We ran DFT (r2SCAN) on RhCu₅ in P2/m and found that its formation energy is 0.02 eV per atom.
We ran optB88-vdW on UCd in P4/mmm (remark: doubtful: it includes the strain energy of another functional's geometry) and found that its formation energy is 0.26 eV per atom.
When LiAgNaTaTe₄ in P222 is calculated with GAM (remark: doubtful: it includes the strain energy of another functional's geometry), the formation energy is -0.30 eV per atom.
We ran hybrid DFT (HSE06) on Ba₂VO₃H in Immm and found that its formation energy is -2.35 eV per atom.
When Zn₂Pd₆B in Fm3̄m is calculated with DFT (PBEsol), the formation energy is -0.40 eV per atom.
When Ir₃Zn₄ in R3̄m is calculated with hybrid DFT (HSE06), the formation energy is -0.08 eV per atom.
We ran DFT (PBEsol) on SrNdPd2As2 in Imm2 and found that its formation energy is -1.07 eV per atom.
We ran DFT (PBEsol) on AlBiSe in Cmc2₁ and found that its formation energy is -0.37 eV per atom.
We ran hybrid DFT (HSE06) on Ta₄CoNi in Cmme (remark: doubtful: it includes the strain energy of another functional's geometry) and found that its formation energy is -0.14 eV per atom.
When BaAg₂PbSSe₃ in Cm is calculated with SCAN (remark: doubtful: it includes the strain energy of another functional's geometry), the formation energy is -0.71 eV per atom.
We ran DFT (PBEsol) on In6PBi2Sb3 in Cm and found that its formation energy is -0.02 eV per atom.
We ran r2SCAN+D3(BJ) on Cu₃CS₄ in I4̄2m and found that its formation energy is -0.11 eV per atom.